Computed values

Compound, System, Method, Remark, Effective correlation energy U [eV]
peroxide O-O bond arising from self-trapping of holes (net charge +2) in low-density InGaZnO4 glass (ρ = 5.53 g·cm⁻³), "residing within a few Å of an O atom with states at the top of the valence band, original first shell: 2 Zn at 1.89 and 1.91 Å, 1 In at 2.13 Å", HISS, "a learned potential made the glass; not checked against measurements, and a related check on crystals missed; a single hole may be bound too weakly; one site in one model", 0.20